Simulation summary

RuIr in P4/mmm, (110) surface, 5.7 Å film by DFT-LDA → density of states within about 0.2 eV of the Fermi level 1.414 states/eV per atom